DFT results

Task: estimate the PBEsol on HSE06 geometries result for the Lu-Cu pair (Lu_Hf–Cu_i) in monoclinic hafnia (P2_1/c) (charge +1, spin 1/2, about C1 symmetry, nucleus: Hf with 7 O at 2.05 to 2.24 Å and 1 Cu at 2.55 Å, 2.55 Å from the atom with the most spin).
Answer: N↑ − N↓ in the atom's Voronoi cell -0.005 electrons